Calculated properties

Calculations on C8H4Cr2S8P2 (Cmce) with r2SCAN+rVV10 (remark: doubtful) yield a conduction-band effective mass of 3.38 mₑ.

With LDA+SOC, we obtain for Xe (Fm-3m) a conduction-band effective mass of 0.44 mₑ.

Calculations on CBr4N2S3 (Pna21) (pressurized to 1 GPa) with TASK (remark: doubtful) yield a conduction-band effective mass of 5.73 mₑ.

Calculations on Mg4TiSnO8 (P-1) with PBEsol yield a conduction-band effective mass of 0.88 mₑ.

With r2SCAN, we obtain for Ca2LaYCu2Se6 (Pm) a conduction-band effective mass of 0.53 mₑ.

With MS0, we obtain for BaNiSe2O8 (R-3) a conduction-band effective mass of 0.55 mₑ.

With GLLB-SC, we obtain for BeP2 (beryllium diphosphide) (P21/c) (biaxial ε∥ = +0.5%, (010) plane) (remark: doubtful) a conduction-band effective mass of 0.49 mₑ.

Calculations on Ag2ZnSiSe2Te2 (C2) with r2SCAN yield a conduction-band effective mass of 0.11 mₑ.

Calculations on Na4ZnAs2 (R-3m) with SOGGA yield a conduction-band effective mass of 0.15 mₑ.

Calculations on Sc2GeO5 (C2/c) with PBEsol yield a conduction-band effective mass of 0.82 mₑ.

Calculations on Ca3Sn2O7 (I4/mmm) with OFR2 yield a conduction-band effective mass of 0.34 mₑ.

With HSE06+D3(BJ), we obtain for Te2AsPCl2 (Cm) a conduction-band effective mass of 0.26 mₑ.

Calculations on C6H12Cl2HgN4Te3 (P-1) with r2SCAN+rVV10 yield a conduction-band effective mass of 1.97 mₑ.

With HSE06+D3, we obtain for Lu2S3 (lutetium sesquisulfide) (R-3m) (+2% (0001) biaxial strain, out-of-plane dimension fixed) a conduction-band effective mass of 0.61 mₑ.

Calculations on C2HCl5 (Pnma) with LDA yield a conduction-band effective mass of 2.14 mₑ.

With PBEsol, we obtain for cubic K2TeBr6 (Fm-3m) (-2% uniaxial strain along [001]) a conduction-band effective mass of 0.34 mₑ.

Calculations on wurtzite boron monophosphide (sheared by +6.75% between the [1-100] and [11-20] axes) with mBEEF yield a conduction-band effective mass of 0.32 mₑ. Experimentally, unstrained BP (zincblende, F-43m) has an electron mass of 0.67 m_e (300 K).

With r2SCAN, we obtain for Hg3Pb2S2Te3 (Cm) a conduction-band effective mass of 0.40 mₑ.

Calculations on Rb2ZnSnTe4 (I-42m) ([001] axis strained uniaxially by -0.5%) with LDA yield a conduction-band effective mass of 0.32 mₑ.

Calculations on Mg6SnO8 (Fm-3m) with MS0 (remark: doubtful: the pseudopotential, basis or grid may have caused an error) yield a conduction-band effective mass of 0.35 mₑ.

With rSCAN, we obtain for PbGe2Br6 (C2/m) a conduction-band effective mass of 0.42 mₑ.

With PBEsol, we obtain for kyanite (Al2SiO5) (P-1) (biaxial ε∥ = -3.6%, (100) plane) a conduction-band effective mass of 0.42 mₑ.

Calculations on Be4CdSe5 (P3m1) with r2SCAN yield a conduction-band effective mass of 0.48 mₑ.

Calculations on Ne (neon) (Fm-3m) with MN15-L yield a conduction-band effective mass of 0.77 mₑ. In experiments on Ne (solid, Fm-3m), the electron mass is 0.5 m_e (from Wannier series of CH3I impurity, impurity exciton spectra).

Calculations on C4H6N4O3S2 (P-1) with HSE06+D3(BJ) yield a conduction-band effective mass of 2.72 mₑ.

Calculations on In2Al3P5 (R3m) (fixed Ga2Al3P5 cell) with r2SCAN yield a conduction-band effective mass of 0.34 mₑ.

With optB88-vdW, we obtain for CsPo (Pbam) (biaxial ε∥ = +1%, (001) plane) a conduction-band effective mass of 0.68 mₑ.

Calculations on Cs2Rb2KCuBi2 (R-3m) with HSE06 yield a conduction-band effective mass of 0.15 mₑ.

Calculations on C4H2N10O7 (Pc) (pressurized to 1.5 GPa) with LDA (remark: doubtful) yield a conduction-band effective mass of 5.22 mₑ.

With r2SCAN+D3(BJ), we obtain for LiH3O2 (C2/m) (biaxial ε∥ = -1.5%, (001) plane) a conduction-band effective mass of 0.55 mₑ.

Calculations on Ar (argon) (Im-3m) (pressurized to 2 GPa) with r2SCAN+D3(BJ) yield a conduction-band effective mass of 0.50 mₑ. As measured, Ar (solid, Fm-3m) at ambient pressure has an electron mass of 0.45 m_e (from Wannier series of CH3I impurity, impurity exciton spectra).

Calculations on C4Br4S3 (P-1) (biaxial ε∥ = +0.75%, (010) plane) with r2SCAN+D3(BJ)-ATM yield a conduction-band effective mass of 1.54 mₑ.